Calculated properties

- gas-phase ion-pair formation e⁻ + LaCl2(NHtBu) → LaCl(NHtBu)⁺ + Cl⁻ + e⁻: B2GP-PLYP-D3(BJ)//ωB97X-D3(BJ) (remark: not checked against measurements) reaction threshold energy from thermochemistry at 0 K 6.90 eV
- hafnium zirconium oxide (HfZrO4) (space group Pc, no. 7), pair made of a Ta atom occupying a Hf lattice site and an Y atom occupying a Hf lattice site, polar orthorhombic phase, Hf and Zr in alternate (001) planes, charge +1, spin 1/2, about C1 symmetry, nucleus: Ta with 7 O at 1.93 to 2.20 Å, part of the defect, 4.32 Å from the atom with the most spin: PBEsol on HSE06 geometries (remark: transition-metal guests' couplings missed their lab check; a lower, rearranged state exists; the PAW potential made test molecules' isotropic parts too large; the isotropic part lacks core polarization) A_iso(¹⁸¹Ta) -0.68 MHz
- amorphous indium gallium zinc oxide (In:Ga:Zn = 1:1:2 in atomic ratio) with interstitial hydrogen, mean over samples, Fermi level at the conduction band minimum, against ½H2: HSE06 (relaxed in HSE06) (remark: a learned potential made the glass; the activation energy is too high, to judge by measurements) sum of the lowest formation energy and the long-range migration barrier, charge +1 0.27 eV
- PtF6 + CH3CH2OH → Pt(CH3CH2O)F5 + HF (gas-phase protonolysis): ωB97M-V//ωB97X-D3(BJ) (remark: this method missed its lab check on activation energies; strong spin-orbit coupling is left out) ΔHTS (T = 298 K, triplet, step 2/2, rel. to separated reactants) -64.4 kJ mol⁻¹
- bixbyite In2O3, Ru atom occupying an In lattice site, In site of S6 symmetry, q = +2, 3 unpaired e⁻, no free-carrier scattering: r²SCAN + T-matrix and Boltzmann transport (remark: this method missed its lab check on dopants that give free carriers; the defect's scattering is probably a little low; leaves out scattering by the defect's spin or reorientation; the change in the bonds probably reaches beyond the atoms calculated) 300 K lattice thermal conductivity at a defect density of 1E17 cm-3 13.4 W m-1 K-1, lattice thermal conductivity at 300 K for a defect concentration of 1 × 10¹⁸ cm⁻³ 13.4 W m-1 K-1, kL (300 K, defect conc. 1e19 cm⁻³) 13.3 W m-1 K-1, lattice thermal conductivity (LTC) with 1 × 10^20 defects/cm^3 at T = 300 K 12.4 W m-1 K-1, lattice thermal conductivity κL (300 K, 1e21 defects/cm³) 9.00 W m-1 K-1
- β-Ga2O3 (space group C2/m), Be on Ga's site next to Ca on Ga's site, charge 0, on the Ga site with 4 O at 1.84 to 1.87 Å and the Ga site with 6 O at 1.94 to 2.08 Å, atom: Ca with 6 O at 2.15 to 2.43 Å, part of the defect: r²SCAN ΔSCF (remark: such values missed their lab check, which had only other elements) Ca 2p XPS chemical shift vs. Ca on the Ga site (q = -1) 1.07 eV, initial-state term of ΔEB(Ca 2p) (reference: Ca on the Ga site, defect charge -1) 1.12 eV, final-state screening term in ΔEB(Ca 2p) relative to Ca_Ga(q = -1) -0.05 eV
- fluorite CaF2, pair made of a Ca vacancy and interstitial F, ground-state configuration in each charge state: r²SCAN (remark: not checked against measurements) lowest principal value of the elastic dipole tensor for q = -1, EF = E_VBM (positive = expansive) 5.4 eV, middle of the three eigenvalues of the elastic dipole P, charge state q = -1, Fermi level pinned at the VBM, P > 0 for expansion 9.0 eV, P1 in the -1 charge state for EF = Ev (elastic dipole principal values ordered P1 ≥ P2 ≥ P3, positive for dilatation of the crystal) 9.0 eV
- reaction CH3CH2I* → CH2CH2I* + H* on Rh(111) precovered with 1.3 hfac per nm², 1.57 nm² cell, hfac: hexafluoroacetylacetonate: RPBE//rev-vdW-DF2 (remark: not checked against measurements; an adsorbed state may be short-lived) reaction energy with each species adsorbed separately 0.39 eV
- (10-10) face of beta-Si3N4 bearing 4.5 NH2 and 4.5 NH species per square nanometre, Hf atom (bonded to 4 N, and to 2 N of the surface) of intact adsorbed Hf(NMe2)4, adsorbed at a surface density of 0.76 × 10¹⁴ per cm²: PBEsol ΔSCF on r²SCAN+rVV10 geometries (remark: not checked against measurements; less sure for a transition metal in a compound) ΔEb(Hf 4f7/2) with respect to Hf with 4 N nearest neighbors in gaseous Hf[N(CH3)2]4 -1.61 eV
- gaseous Nb(SiF2CH3)(CH3)2Cl2: ωB97X-D3(BJ) dipole moment μ 1.94 D
- SiClF3* → SiF3* + Cl* on the Ni/Si-terminated NiSi(010) surface (lattice parameters b < a < c): RPBE//rev-vdW-DF2 (remark: not checked against measurements) reaction energy with each species adsorbed separately -0.67 eV
- V_S + H near the interface of amorphous Al2O3 on single-layer MoS2, interface 1, 1.5 Å deep in the monolayer MoS2: r²SCAN+rVV10 (remark: one site in one model; not checked against measurements) binding energy (positive if bound) relative to interstitial H 1.0 Å into the amorphous Al2O3 (Fermi level at mid-gap of monolayer MoS2) -0.53 eV
- HF-modified H-Si(111) (originally one H on each top Si, 1.7 HF/nm² added), recoil ejection of Si(SiH)F2 from the surface, whole Si(SiH)F2 group kicked along the outward surface normal, 3 Si–Si bonds to the surface, group's Si atom 2.98 Å below the topmost atom, 1.15 nm² cell, 0 K: r²SCAN+rVV10 on r²SCAN geometries (remark: the same calculation in r2SCAN missed its lab check on differences between elements' cohesive energies) rigid separation energy of neutral Si(SiH)F2 from the surface (no atoms relaxed) 7.41 eV
- Ce-doped o-ZrO2 (Pca2₁) at 12.5% of the cation sites, with the dopants layered in successive adjacent cation planes perpendicular to a, Zr28Ce4O64 supercell, cell shape and volume relaxed to zero stress: r²SCAN direction-averaged clamped-strain static permittivity 28.6, clamped static relative permittivity along a (long axis) 23.8, low-frequency dielectric constant along [010], clamped cell 30.2, low-frequency dielectric constant along [001], the polar axis, at constant strain 32.0
- interstitial O near the interface of amorphous HfO2 on amorphous SiO2, 4.0 Å into the amorphous SiO2 from interface 1, bonded to 2 O at charge +2, bonded to 3 Hf at charge -2, Fermi level at the VBM of amorphous HfO2, against O2 molecules: r²SCAN (remark: one site in one model; its depth differs with its charge; not checked against measurements) ΔHf (q = +2) 1.09 eV, ΔHf (q = +1) 1.07 eV
- hydroxylated α-Al2O3(0001), with 15.3 bridging OH per nm², band of the O-H stretch of hydrogen-bonded OH bonded to two Al and Ti (the lower in wavenumber of 2 such; one mode per cell) at the reacting site after the step O-SiMe3* + TiCl4 → O-TiCl3* + SiMe3Cl (earlier: SiMe3(NMe2) binds at O-H and loses NMe2 as HNMe2), 1.4 nm² cell: GGA-PBEsol (remark: not checked against measurements; the product may have lower forms) per-cell infrared absorption intensity for light polarized normal to the surface 2.1 km/mol
- SH/H-terminated Ge(100)-(2×1) (one of each per dimer, all SH on the same side of the dimer row), band of the Si-S stretch of S bonded to Ge and Si (one mode per cell) at the reacting site after the step S-H* + SiMe3(NMe2) → S-SiMe3* + HNMe2, cell covering 1.3 square nanometres: GGA-PBEsol (remark: the product may have lower forms) harmonic wavenumber 438 cm^-1
- α-cristobalite SiO2(101) terminated by 4.9 non-geminal single silanol groups per nm², reaction O-Cu(dmap)* + H2O → O-Cu(OH)* + Hdmap (co-reactant's ligand exchange; following O-H* + Cu(dmap)2 → O-Cu(dmap)* + Hdmap; the grafted Cu is bonded to one O and one OH of the surface; dmap = 1-dimethylamino-2-propoxo), cell cross-section 1.63 nm² parallel to the surface: transition-state theory on HSE06-D3(BJ)//r²SCAN+rVV10 with a CCSD(T) cluster correction (remark: r2SCAN+rVV10 missed its lab check on barriers; the products lie above the transition state; the reference surface relaxed to a lower form) log10(rate/s⁻¹) per free site from the gas at 1 Torr, 100 °C -2.5, log10(rate/s⁻¹) per free site from the gas at 1 Torr, 200 °C -1.6, log10(rate/s⁻¹) per free site from the gas at 1 Torr, 300 °C -1.0, log10(rate/s⁻¹) per free site from the gas at 1 Torr, 400 °C -0.5, log10 of the rate coefficient in s⁻¹ for crossing the barrier out of the adsorbed state at 100 °C 0.0, log10 of the rate coefficient in s⁻¹ for crossing the barrier out of the adsorbed state at 200 °C 2.7
- amorphous In-Ga oxide (In:Ga = 2:1), O atom (bonded to 4 In at 2.13 to 2.23 Å), defect-free, quenched sample 7: LAK on r²SCAN geometries (remark: such values missed their lab check; a learned potential made the glass) C_Q(¹⁷O) -2.37 MHz
- wurtzite AlN with 8.33% In and 8.33% Gd on the cation sublattice, zero stress, single Al40In4Gd4N48 SQS, lowest-energy unconstrained switching path found, 48 f.u. reversed: HSE06 on r²SCAN+rVV10 geometries (remark: not checked against measurements) energy barrier for polarization reversal 79.3 meV per formula unit
- cubic Y2O3, pair made of a Zr atom occupying an Y lattice site and an Y vacancy, charge -2, on the Y site with 6 O at 2.28 Å and the Y site with 6 O at 2.25 to 2.33 Å, atom: Zr with 6 O at 1.99 to 2.29 Å, part of the defect: r²SCAN ΔSCF (remark: such values missed their lab check, which had only other elements) Zr 3d XPS chemical shift vs. Zr on the Y site (q = +1) -1.08 eV, initial-state term of ΔEB(Zr 3d) (reference: Zr on the Y site, defect charge +1) -1.10 eV, final-state screening term in ΔEB(Zr 3d) relative to Zr_Y(q = +1) 0.02 eV
- zinc telluride (ZnTe), Zn vacancy, ground-state configuration in each charge state: HSEsol (remark: not checked against measurements) lowest principal value of the elastic dipole tensor for q = -1, EF = E_VBM (positive = expansive) -10.2 eV, middle of the three eigenvalues of the elastic dipole P, charge state q = -1, Fermi level pinned at the VBM, P > 0 for expansion -4.5 eV, P1 in the -1 charge state for EF = Ev (elastic dipole principal values ordered P1 ≥ P2 ≥ P3, positive for dilatation of the crystal) -4.5 eV
- iridium silicide (IrSi) (space group Pnma, no. 62), Ru interstitial migration, lattice constants ordered as b < a < c: r²SCAN Bader charge of Ru in the lowest-energy configuration -1.15 e, Ru magnetic moment in the lowest-energy configuration 0 μ_B, defect-induced volume change upon relaxation, lowest-energy state 18.4 Å³, minimum Ru-Si distance in the ground state 2.25 Å, minimum Ru-Ir distance in the ground state 2.60 Å
- gallium phosphide (GaP), pair made of a N atom occupying a P lattice site and a P vacancy, charge -1, C1 symmetry, local vibrational mode: the highest of 3: r²SCAN harmonic ¹⁴N → ¹⁵N isotope shift for the defect N atom -15.6 cm^-1